Simulation summary

According to DFT-r2SCAN, the (100) surface of WTiSiGe3 (space group C2) (8.4 Å film) has a work function of 4.58 eV.
According to DFT-r2SCAN, a neutral arsenic monovacancy (V_{As}) (site 1 of 7) in monoclinic ordered AlAs0.875Sb0.125 (space group Cm) (48-atom cell, from the pure elements) (remark: doubtful) has a defect formation energy of 4.36 eV.
According to DFT-r2SCAN, rhombohedral BaSrSbCl (space group R3m) has a hole mass (harmonic mean over directions) of 0.657 m_e, a shear modulus (Hill average) of 10.69 GPa, a Young's modulus (Hill average) of 27.79 GPa, an elastic constant C11 of 44.25 GPa, an elastic constant C12 of 21.03 GPa and an elastic constant C13 of 16.24 GPa.
At the DFT-PBEsol level, lithium at the rhodium position (Li_{Rh}) in tetragonal Ti2Rh (space group I4/mmm) (1 in 9) shows a density of states within about 0.4 eV of the Fermi level of 0.665 states/eV per atom.
At the r2SCAN+rVV10 level, orthorhombic PdCu3Ag5 (space group Imm2) (remark: doubtful: it includes the strain energy of another functional's geometry) shows an energy of mixing from PdCu8 and PdAg8 in the I4/mmm structure of 85.05 meV/atom.
According to DFT-PBEsol, lead at the silicon position (Pb_{Si}) in K2NiF4-type Ca2SiO4 (1 in 5) has a substitution energy of 8.56 eV.
At the HSE06+D3(BJ) level, rhombohedral HfZrTaSe6 (space group R3) shows a calculated band gap of 0.00 eV.
At the r2SCAN+SOC level, tetragonal Cs2CuAuCl6 (space group I4/mmm) shows a hole mass (harmonic mean over directions) of 0.360 m_e.
At the DFT-PBEsol level, a (0 1 0)-oriented surface of orthorhombic HfTi2N2 (space group Immm) (4.1 Å film) shows a work function of 2.96 eV.
According to DFT-PBEsol, Fe substituting for Sn in NiAs-type PtSn (space group P63/mmc) (1 in 16) has a lattice constant a of 4.102 Å, a lattice constant c of 5.439 Å, a mean distance from the doped site to its 6 nearest neighbours of 2.667 Å and a change in volume per atom of -1.057 %.
According to vdW-DF2, a neutral O vacancy (next to 2 Mo) in Ba2MoO4 (space group I4/mmm) (35-atom cell, from the pure elements) (remark: doubtful: it includes the strain energy of another functional's geometry) has a defect formation energy of 6.06 eV.
According to WC, tetragonal LiGaS2 (space group I-42d) has an elastic Debye temperature of 325.1 K.
According to DD-r2SCANH, rhombohedral ScPO3 (space group R3m) has a calculated band gap of 6.15 eV.
According to DFT (LDA), monoclinic ordered Y2Si0.5Ge0.5Te (space group P2/m) has a density of states within about 0.4 eV of the Fermi level of 0.244 states/eV per atom.
According to BEEF-vdW, iron at the copper position (Fe_{Cu}) in orthorhombic Cu2ZnSiS4 (space group Pmn21) (1 in 8) (remark: doubtful: it includes the strain energy of another functional's geometry) has a substitution energy of 0.89 eV.
According to DFT-r2SCAN, a (0001)-oriented surface of hexagonal BaMo3Se3 (space group P63/m) (11.2 Å film) has a mean distance to the nearest neighbour of 2.697 Å, a distance between the film's outermost nuclei of 9.133 Å and a shortest distance between two atoms of 2.439 Å.
According to DFT-r2SCAN, zirconium at the niobium position (Zr_{Nb}) (site 1 of 5) in tetragonal Nb14ZnSn (space group P4/mmm) (1 in 28) has a lattice constant a of 6.637 Å, a lattice constant c of 6.598 Å, a mean distance from the doped site to its 8 nearest neighbours of 2.851 Å and a change in volume per atom of 0.630 %.
At the DFT (LDA) level, an ultrathin sheet of ordered Sb2S0.5Te2.5 shows an electron affinity of 4.58 eV.
At the DFT-PBEsol level, a (0 0 1)-oriented surface of monoclinic ordered Sn0.5Ge0.5O2 (space group C2/m) (7.4 Å film) shows an electron affinity of 5.82 eV.
According to HSEsol, a thin (110)-oriented layer of Co2ZnSi (about 11 Å thick (on the ordered crystal's own axes)) has a work function of 4.77 eV.
At the HISS level, Cu3Au-type PdCu3 shows a calculated band gap of 0.00 eV. When PdCu3 (Fm-3m) is measured, the band gap is 0 eV (a metal, no gap).
According to DFT-PBEsol, Ta7Cr (space group R-3m) has a density of states within about 0.4 eV of the Fermi level of 1.228 states/eV per atom.
At the MACE-MPA-0 (machine-learned potential) level, tetragonal Ta4CoAl (space group P4/mcc) (remark: without LO-TO splitting) shows a top optical phonon of 444 cm-1.
According to rVV10, orthorhombic ordered TiW0.5Mo0.5S4 (space group Imm2) (remark: doubtful: the average over energy may be far from the value at the Fermi level itself, and can even change the other way) has a density of states within about 0.4 eV of the Fermi level of 0.315 states/eV per atom.
At the DFT-PBEsol level, a (1 0 1)-oriented surface of tetragonal Ir2Co (space group I4/mmm) (10.3 Å film) shows a net moment of 0.47 μB/atom.
According to vdW-DF2, tetragonal Y2NiAl4Si2 (space group I4/mmm) (remark: doubtful: it includes the strain energy of another functional's geometry) has an energy of formation of -0.53 eV/atom.
At the DFT-r2SCAN level, the (111) surface of AuGa2 (space group Fm-3m) (14.0 Å film) (remark: doubtful) shows a work function of 4.35 eV.
According to PBEsol+DMFT, a (10-10)-oriented surface of hexagonal Fe2Ge (space group P-62m) (5.7 Å film) has a largest lasting moment of a d shell in the paramagnet of 2.330 μB and a largest instantaneous moment of a d shell of 2.609 μB.
At the DFT-r2SCAN level, a (1 0 0)-oriented surface of monoclinic Pd8SbTe2 (space group C2/m) (21.4 Å film) shows a density of states within about 0.2 eV of the Fermi level of 0.415 states/eV per atom.
According to HISS, rhombohedral Ta2WMoO11 (space group R3m) (remark: doubtful) has a hole mass (harmonic mean over directions) of 1.970 m_e.
At the DFT-r2SCAN level, the neutral phosphorus self-interstitial (P_{i}) in triclinic MgCu2P2O8 (space group P1) (26-atom cell) shows a largest shift of a host atom of 1.254 Å.
At the DFT-r2SCAN level, trigonal Au3In3BiSb2 (space group P3m1) (remark: doubtful) shows a density of states within about 0.4 eV of the Fermi level of 0.408 states/eV per atom.